{"formula": "AlAgFBr3", "sg": "P1, no. 1", "xc": "BLYP", "computed direct band gap [eV]": 3.268}